DFT results

trigonal NaInNpBr6 (#163) by r2SCAN+rVV10 shifted to the HSE06 gap → refractive index at long wavelengths 2.08, electronic permittivity 4.32, refractive index at 589 nm 1.62, birefringence at long wavelengths 0.017, birefringence at 589 nm 0.262, onset of direct absorption at 1 per μm 1.66 eV
monoclinic LiPb2B5O10 (#11) by r2SCAN shifted to the HSE06 gap+SOC → refractive index at long wavelengths 1.85, electronic permittivity 3.42, refractive index at 589 nm 1.89, birefringence at long wavelengths 0.030, birefringence at 589 nm 0.034, Abbe number 31
monoclinic CsSc2Cl7 (#11) by r2SCAN+rVV10 shifted to the HSE06 gap → refractive index at long wavelengths 1.79, electronic permittivity 3.19, refractive index at 589 nm 1.82, birefringence at long wavelengths 0.071, birefringence at 589 nm 0.081, Abbe number 31
zinc-blende MnSe by r2SCAN shifted to the HSE06 gap → refractive index at long wavelengths 2.35, electronic permittivity 5.52, refractive index at 589 nm 2.49, Abbe number 12, onset of direct absorption at 1 per μm 3.58 eV, computed onset above band gap 0.32 eV; vs experiment: MnSe (Fm-3m): refractive index 2.83 (extrapolated to infinite wavelength); MnSe (α, Fm-3m): electronic permittivity 8 (between 0.1 and 1.0 eV, infrared reflectivity dispersion analysis)